Calculated properties

When the gas-phase dissociative ionization e⁻ + SiOCl2 → SiCl2 + O⁺ + 2 e⁻ is calculated with r2SCAN-D4//ωB97X-D3(BJ) (remark: not checked against measurements), the minimum energy thermochemically required for the reaction at 0 K is 19.31 eV. We ran ωB97M-V/C-PCM//B3LYP-D4 on HCl attack on an Y(OH)F(H$_{2}$O)-OY(OH)$_{2}$(H$_{2}$O) cluster representing Y$_{2}$O$_{3}$ with Y–O bond rupture in aqueous medium (pathway via initial coordination of the entering group to the metal, an alternative to the lowest one located, 3 additional explicit waters, preassembled etchant at 1 mol/L) (remark: this method missed its lab check; the metal has fewer neighbors than in many solids, so may react far more easily than its film; the metal may hold too few waters; ωB97M-V's barriers on metals are below measured ones; forms with a further bridge, which can be much lower, were left out) and found that its ΔG‡ at 25 °C (maximum rise in G from the reactants or any prior minimum) is 77.6 kJ/mol. We ran PBE0-D3(BJ)//ωB97X-D3(BJ) on the dissociative attachment process e + AgCl(N$_{2}$) → Cl + Ag(N$_{2}$)⁻ in the gas phase (remark: not checked against measurements) and found that its minimum energy thermochemically required for the reaction at 0 K is 2.49 eV. When one impact of a neutral 4 eV Xe atom on bare Pt(111) slab (snapshot at maximum force on the projectile, 45° off normal, 0 K slab, initial line of flight 1.59 and 1.69 Å from two outermost-layer Pt atoms) is calculated with RPBE on r2SCAN geometries (remark: not checked against measurements; one trajectory, not a mean), the potential energy referenced to the undisturbed surface and a distant projectile is 2.30 eV. We ran HSE06 ΔSCF on r2SCAN+rVV10 geometries on an N atom (in C6H19AlN3; bonded to H, 2 C and Al; donating an H bond to O) of reacted Al(NMe2)3 (turned into C6H19AlN3 (with H from the slab, on Al and O)) on OH-terminated amorphous Al$_{2}$O$_{3}$ (7.2 OH nm⁻²) (surface coverage 0.90 nm⁻²) (remark: its lab check passed, but had no case like this; one small patch, and a learned potential made the glass; the surface is metastable, as it has a lower form; other products may be lower) and found that its N 1s XPS peak position on a binding-energy scale zeroed at the adsorbate-free surface's vacuum level and calibrated with one measured line is 406.08 eV. We ran r2SCAN+rVV10 on monolayer H-terminated Si(110) (one H per top Si atom) after adsorbing 2.4 HCl molecules per nm² (1.25 nm² supercell) (remark: a rebuilt layer, which a real surface needn't reach; from a provisional projection) and found that its initial-state average ICOHP of the back bonds to Si left unbroken, for surface Si that gains 1 added H neighbours is -5.54 eV and its average back-bond ICOHP to Si after surface modification (unbroken bonds, surface Si with 1 added H) is -5.57 eV. When rock salt Ga0.75Sc0.25N with In on 16.7% of the cation sites (stress-free, one quasi-random Ga28Sc12In8N48 cell) is calculated with PBEsol (remark: the same calculation in r2SCAN+rVV10 missed its lab check), the energy above the wurtzite phase is 405.0 meV per formula unit. We ran B3LYP-D4/C-PCM with 12 explicit outer waters on IrCl(H2O)5³⁺ (aq) (S = 1/2 state in an octahedral environment) and found that its mean bond length ⟨Ir–Cl⟩ is 2.277 Å, its average Ir–O$_{w}$ bond distance is 2.032 Å, its number of hydrogen bonds donated to outer-sphere water molecules is 10 and its no. of H-bonds accepted from outer H₂O is 1. When the gas-phase reaction GeMe3Et → GeMe2Et + Me is calculated with a collision-limit estimate on CCSD(T)//PBE0-D3(BJ) (remark: not checked against measurements), the upper bound on log10(k∞/s⁻¹) at 200 °C is -18.6, the upper bound on log10(k∞/s⁻¹) at 300 °C is -12.1 and the upper bound on log10(k∞/s⁻¹) at 400 °C is -7.6. When the gas-phase dissociative ionization e⁻ + InMe2(SH) → InMe2 + SH⁺ + 2 e⁻ is calculated with r2SCAN-D4//ωB97X-D3(BJ) (remark: not checked against measurements), the minimum energy thermochemically required for the reaction at 0 K is 13.68 eV. We ran transition-state theory on PBE0-D3(BJ) with Lindemann falloff on the gas-phase reaction Sc(Me-amd)3 → Sc(Me-amd)2(CH3) + CH3NCNCH3 (Me-amd: N,N'-dimethylacetamidinate) (remark: the same calculation in ωB97M-V missed its lab check on main-group rates; the saddle lies below the separated products; a bond opens before this saddle, over an unknown barrier) and found that its log k upper limit (base 10, k in s⁻¹) at 300 °C and 100 Pa N$_{2}$ is -9.2. We ran scalar-relativistic r2SCAN on an isolated system of one neutral chlorine atom and one neutral nickel atom (most stable electronic state found) and found that its energy of the HOMO with the atoms 1.8 Å apart is -5.00 eV. We ran harmonic transition-state theory on RPBE//rev-vdW-DF2 on the reaction Ta(CH3)F4* → TaF4* + CH3* on Al-terminated Al3Ta(110) and found that its log10 of the forward rate constant in s⁻¹ at 200 °C is 10.5, its log10 of the forward rate constant in s⁻¹ at 300 °C is 10.8, its log10 of the forward rate constant in s⁻¹ at 400 °C is 11.1 and its log10 k$_{b}$ (s⁻¹ per site, unit coverages) at 300 °C is 6.4. When a native O interstitial adjacent to Sn incorporated on the Si sublattice (O$_{i}$–Sn$_{Si}$) in low quartz (SiO$_{2}$) (charge -2, atom: Sn with 5 O at 1.95 to 2.04 Å, part of the defect) is calculated with r2SCAN ΔSCF (remark: such values missed their lab check, which had only other elements), the Sn 3d core-level binding energy shift relative to substitutional Sn on the Si site in charge state 0 is -2.74 eV, the initial-state component of the Sn 3d XPS chemical shift, referenced to tin substituting for silicon in the 0 charge state is -2.61 eV and the core-hole screening contribution to the Sn 3d binding-energy shift with respect to substitutional Sn_Si with charge 0 is -0.13 eV. When the gas-phase dissociative electron attachment e⁻ + CH3C≡CH → CH2C≡CH + H⁻ (parent molecule: propyne) is calculated with B2GP-PLYP-D3(BJ)//ωB97X-D3(BJ) (remark: not checked against measurements), the minimum energy thermochemically required for the reaction at 0 K is 3.31 eV. We ran r2SCAN+rVV10 on an N atom (in C6H14NSi; bonded to 2 C and Si) of reacted SiH3(NiPr2) (split into C6H14NSi (on Ru) and 3 × H (on Ru)) on clean (0001) surface of ruthenium (surface coverage 0.99 nm⁻²) (remark: other products may be lower) and found that its minimum N–C bond length is 1.47 Å, its max. N-C bond distance is 1.48 Å, its d(N–Si) is 1.69 Å and its height h above the top non-H atom of the adsorbate-free slab is 3.4 Å.